Calculated properties

With WC, we obtain for GaBNP in Pmc21 a calculated band gap of 0.45 eV.
With r2SCAN+D3(BJ), we obtain for CO2 in R-3m a calculated band gap of 7.35 eV.